compound  space group  system  method  ionization potential [eV]
monoclinic Cu2SiS3  Cc  (010) surface, 16.6 Å film  DFT (r2SCAN)  5.4